Computed values

Formula; Space group; Case; Theory; Result
BaLa2Nb2O9; I4/mmm; -0.5% uniaxial strain along [100]; HSE06 hybrid DFT; cell volume per atom 14.1 Å³/atom
Ti4Pt5Al; P4/mmm, No. 123; -; DFT (PBEsol); cell volume per atom 14.8 Å³/atom
Sc4PSe3; I4/mmm, No. 139; -; r2SCAN meta-GGA; "average DOS within approximately ±0.2 eV of the Fermi level 0.418 states/eV per atom; VRH shear modulus G 53.90 GPa; isotropic Young's modulus in the Voigt–Reuss–Hill (VRH) scheme 134.5 GPa; elastic constant C11 215.9 GPa; elastic constant C12 32.41 GPa; elastic constant C13 34.45 GPa"
TaPt2Se4STe; Cm, No. 8; -; SCAN; average DOS within approximately ±0.2 eV of the Fermi level 0.404 states/eV per atom